Formula; System; Functional; Remark; Magnitude of the negative IR difference peak per cell, as the intensity of one line of equal height [km/mol]
amorphous SiO2 with 4.1 OH per nm²; loss peak (mostly the O-H stretch of hydrogen-bonded OH bonded to Si) in the infrared difference spectrum (after less before, reacting groups only, field normal to the surface, 20 cm-1 line width) of the step O-H* + (O)2MoCl3* → (O)3MoCl2* + HCl (earlier: MoCl5 binds at O-H and loses Cl as HCl, then the grafted group loses Cl as HCl to another O-H), 1.5 nm² cell; r2SCAN+rVV10; "not checked against measurements; one small patch, and a learned potential made the glass; noisy force constants; the product may have lower forms"; 15